With HSE06 at r2SCAN's lattice, we obtain for the B-O pair (B_{Si}–O_{C}) in 4H-SiC (4H polytype, charge state 0, point group Cs) an interatomic distance d_B–C from the defect B, averaged over 3 adjacent C atoms of 1.650 Å and an interatomic distance d_O–Si from the defect O, averaged over 3 adjacent Si atoms of 1.843 Å.